H/Ge(100)-(2×1) with H-Ge-Ge-H dimers, etch step (*Ge)2(*GeH)Ge(OH) + H2O(g) + NH3(g) → (*Ge)2Ge(OH)2 + *GeH2 + NH3(g) (H2O breaking the Ge-Ge dimer bond, with NH3 as the proton's relay), 1.28 nm² cell | RPBE//r2SCAN+rVV10 (remark: r2SCAN+rVV10 missed its lab check on barriers; a higher saddle may lie on the way; other bonds change too; the saddle covers only part of the step) | activation energy from the adsorbed state: 1.08 eV | TS energy relative to isolated reactants: 0.81 eV | E_a,rev (from adsorbed products): 0.68 eV
α-cristobalite SiO2(101) with 4.9 single Si-OH groups per nm², reaction O-VOCl2* + H2O + H2O → O-VOCl(OH)* + HCl + H2O (co-reactant's ligand exchange; following O-H* + VOCl3 → O-VOCl2* + HCl; the grafted V is bonded to one O of the surface), 1.63 nm² cell | RPBE//r2SCAN+rVV10 (remark: r2SCAN+rVV10 missed its lab check on barriers) | activation energy from the adsorbed state: 0.53 eV | E_TS relative to separated reactants: 0.27 eV | E_a,rev (from adsorbed products): 0.24 eV | E_a,overall incl. desorption (largest energy increase from any state to a later one): 0.53 eV